Simulation summary

We ran AM05 on Ag₃La₄Pd (110) in P4/mmm, No. 123 (10.6 Å film) and found that its work function is 2.01 eV.
When a (001)-oriented film of HfMo₂Nb₆ (about 9 Å thick (on the ordered crystal's own axes), with Ta for the outermost Nb) is calculated with r²SCAN, the work function is 3.73 eV.
When the (100) surface of Ag4In5 in C2/m (5.0 Å film) is calculated with GGA-PBEsol, the work function is 4.11 eV.
We ran GGA-PBEsol on the (110) surface of PtCu in Pmc21 (11.4 Å film) and found that its work function is 5.14 eV.
When NbRu₃ (0001) in P6₃/mmc, No. 194 (4.3 Å film) is calculated with rVV10, the work function is 4.92 eV.
When Si₄Ta₃Zr₂ (010) in P2₁/c, No. 14 (10.2 Å film) is calculated with vdW-DF3-opt1, the work function is 3.87 eV.
We ran BEEF-vdW on orthorhombic GeNi (110) (5.8 Å film) and found that its work function is 4.68 eV.
When the (110) surface of Fe3AlSi2 in P4/mmm (7.8 Å film) is calculated with GGA-PBEsol, the work function is 4.95 eV.
When a (112̄0)-oriented film of PdPt₂Te₆ (about 10 Å thick ({10-10} on the underlying hexagonal axes)) is calculated with r²SCAN, the work function is 4.96 eV.
When Co₂NiPt (100) in I4/mmm, No. 139 (3.6 Å film) is calculated with HSE12s (remark: doubtful: the cells may be in different spin or electronic states, so their differences needn't come from the stated change), the work function is 4.33 eV.
We ran GGA-PBEsol on Pd₂Ta (001) in I4/mmm, No. 139 (4.2 Å film) and found that its work function is 5.14 eV.
When Ga₃Nb₄V (101) in I4/mcm, No. 140 (6.7 Å film) is calculated with GGA-PBEsol, the work function is 3.93 eV.
We ran r²SCAN on BaCu₈P₄ (100) in P1̄, No. 2 (10.1 Å film) and found that its work function is 4.64 eV.
We ran r2SCAN+D3(BJ)-ATM+SOC on AgPd₅ (010) in Cmmm, No. 65 (17.6 Å film) and found that its work function is 5.09 eV.
We ran HISS on the (001) surface of TiCoP in Pnma (13.5 Å film) and found that its work function is 3.44 eV.
When a (110)-oriented film of Cu₂Nb (about 10 Å thick ({100} on the underlying cubic axes), with Ru for the outermost Cu) is calculated with HSE, the work function is 4.87 eV.
We ran HSE on the (010) surface of ScZrGa4 in Imm2 (13.1 Å film) and found that its work function is 4.30 eV.
We ran GGA-PBEsol on InRhRuTi (110) in F4̄3m, No. 216 (4.4 Å film) and found that its work function is 4.64 eV.
We ran GGA-PBEsol on ordered Ba₀.₅Sr₁.₅Zn (110) in C2/m, No. 12 (12.8 Å film) and found that its work function is 2.61 eV.
We ran GGA-PBEsol on MoRh₂Ti₃ (110) in P4/mmm, No. 123 (8.8 Å film) and found that its work function is 4.39 eV.
When O₄Sr₂Ta (100) in I4/mmm, No. 139 (6.0 Å film) is calculated with GGA-PBEsol, the work function is 2.39 eV.
We ran MS1 on NiSiZr (100) in Imm2, No. 44 (3.9 Å film) and found that its work function is 4.21 eV.
We ran GGA-PBEsol on AgHfZn (101̄0) in P6̄2m, No. 189 (6.7 Å film) and found that its work function is 4.32 eV.
When ordered Hf₀.₂Ti₀.₈N (010) in Immm, No. 71 (4.3 Å film) is calculated with GGA-PBEsol, the work function is 2.72 eV.
We ran HSE on a (110)-oriented film of AuCuInY (about 10 Å thick, with Cd for the outermost Au) and found that its work function is 4.12 eV.
When the (10-10) surface of LaPt2PdSi2 in P-3m1 (10.9 Å film) is calculated with r2SCAN+SOC, the work function is 4.53 eV.
We ran r²SCAN on a (001)-oriented film of NiSiW (about 10 Å thick (on the ordered crystal's own axes)) and found that its work function is 4.58 eV.
When Pd₁₃Sn₂ (100) in P1̄, No. 2 (9.0 Å film) is calculated with GGA-PBEsol, the work function is 4.87 eV.
When TiV₅ (100) in Cmmm, No. 65 (4.3 Å film) is calculated with r2SCAN+D3(BJ)-ATM, the work function is 4.41 eV.
We ran LDA on a neutral Ta vacancy in a sheet of NiS₆Ta₂ (27-atom cell) (remark: doubtful) and found that its work function is 5.38 eV.
We ran PBEsol+SOC on a two-dimensional structure of S₈VZr₃ in R3̄m, No. 166 (1 layer) and found that its work function is 5.94 eV.
When a two-dimensional structure of HfSe₈Ti₂Zr in C2/m, No. 12 (2 layers) is calculated with rVV10, the work function is 5.48 eV.